amorphous phase of In-Ga-Zn-O with 3:2:1 cation stoichiometry, O atom (bonded to 2 In and 1 Ga; 3.59 Å from the defect) at an O vacancy holding one H (charge -1; as H on metal; the missing O was bonded to 2 In and 2 Ga; nearest metals Ga at 1.6 Å, In at 2.1 Å, Ga at 2.2 Å, In at 2.8 Å and Zn at 3.4 Å); LAK on r²SCAN geometries (remark: such values missed their lab check; a learned potential made the glass; it may ionize in a larger cell; metals trap two of the electrons, and in HSE06 such forms are almost never as stable as charge +1); ¹⁷O quadrupolar coupling constant C_Q: 4.61 MHz
a-InGaZnO$_{4}$ model prepared by cooling at 3 K/ps, O atom (bonded to 2 Ga and 1 Zn; 3.14 Å from the defect) at an O vacancy holding one H (charge -1; as H on metal; the missing O was bonded to 1 In, 1 Ga and 1 Zn; nearest metals Zn at 1.7 Å, In at 2.0 Å, Ga at 2.6 Å, Ga at 3.4 Å and Ga at 3.6 Å); HSE06 on r²SCAN geometries (remark: such values missed their lab check; a learned potential made the glass; metals trap two of the electrons, and in HSE06 such forms are almost never as stable as charge +1; the sign means little, as η is near 1); ¹⁷O quadrupolar coupling constant C_Q: -4.53 MHz
Al$_{4}$Sb$_{3}$As (P-43m), Be substitutional on Al, an ordered alloy; HSE06 + a hydrogenic model with r²SCAN's band mass (remark: spin-orbit coupling matters here, and is left out; not checked against measurements); acceptor ionization energy (0/1−): 0.06 eV; E$_{c}$ − ε(0/1−): 1.37 eV
bare (0001) surface of α-Al$_{2}$O$_{3}$, surface O atom (bonded to 3 Al, and to Si of the adsorbate; 0.1 Å below the adsorbate-free surface's top heavy atom; one of 2 alike) beside the adsorbed product of the step SiH3* → SiH2* + H* (earlier: SiH3(NiPr2) dissociates at its bond to NiPr2), coverage 0.73 per nm²; PBEsol ΔSCF on r²SCAN+rVV10 geometries (remark: its lab check passed, but had no case like this; the product may have lower forms); O 1s binding energy (referenced to the vacuum level of the adsorbate-free surface, calibrated to one measured line): 536.32 eV; O 1s binding energy shift relative to the substrate peak: 0.85 eV
amorphous phase of In-Ga-Zn-O with 3:1:1 cation stoichiometry, O atom (bonded to 1 In and 2 Ga; 2.50 Å from the defect) at an O vacancy with one H 2.7 Å away (charge -1; as H on metal; the missing O was bonded to 2 In and 1 Ga; the metals nearest to the vacant site are In at 1.5 Å, Ga at 1.7 Å, In at 2.9 Å, Zn at 3.2 Å and In at 3.3 Å); r²SCAN (remark: not checked against measurements; a learned potential made the glass; metals trap two of the electrons, and in HSE06 such forms are almost never as stable as charge +1; includes a lasting rearrangement of the glass; without the cell's charged background, about 0.2 eV higher per unit of positive charge; with the core hole its sign may differ); initial-state O 1s core-level binding energy shift relative to the O average in the defect-free film: -0.29 eV; initial-state chemical shift of the O 1s XPS binding energy from the same atom's defect-free value: 0.05 eV
hydroxylated monoclinic HfO$_{2}$(-111) surface (2.3 terminal OH/nm², 2.3 bridging OH/nm²), N atom (bonded to 2 C and Hf; one of 4 alike) of intact adsorbed Hf(NEt2)4, coverage 0.57 per nm²; PBEsol ΔSCF on r²SCAN+rVV10 geometries (remark: not checked against measurements; at best metastable, as a reacted form is lower); N 1s XPS chemical shift relative to N bonded to 2 C and Hf in gaseous TDEAH, Hf(NEt2)4: -0.61 eV
one F atom on free-standing graphene with a 21.8° tilt boundary of pentagons and heptagons; r²SCAN+rVV10 (remark: r2SCAN+rVV10 missed the one such barrier measured; bonds of the sheet break open); transition-state energy for permeation relative to the free atom: 3.08 eV; E$_{TS}$ for penetration relative to ½ F$_{2}$: 3.92 eV; saddle-point energy for passage through the sheet, relative to the pristine-sheet adatom: 4.59 eV
hafnon (HfSiO$_{4}$), Ti–Si complex (Ti$_{\mathrm{Hf}}$–Si$_{\mathrm{Hf}}$), charge +1, spin 1/2, about C1 symmetry, nucleus: O with 1 Si at 1.68 Å and 1 Hf at 2.16 Å, with the most spin; HSE06; ¹⁷O A-tensor eigenvalue of smallest magnitude: 67.6 MHz; ¹⁷O principal hyperfine coupling constant (middle by magnitude): 68.6 MHz; oxygen-17 hyperfine interaction tensor eigenvalue farthest from zero: -291 MHz; core-polarization contribution to the ¹⁷O isotropic hyperfine coupling constant: 101 MHz